Calculated properties

Compound  Case  Method  ΔE<sub>vac</sub> vs. the unmodified surface (referenced to the potential deep in the slab) [eV]
hydroxylated monoclinic ZrO2(001), with 7.5 bridging OH per nm², after replacing 1.9 OH per nm² by Br  1.07 nm² cell  rev-vdW-DF2//r²SCAN+rVV10  0.57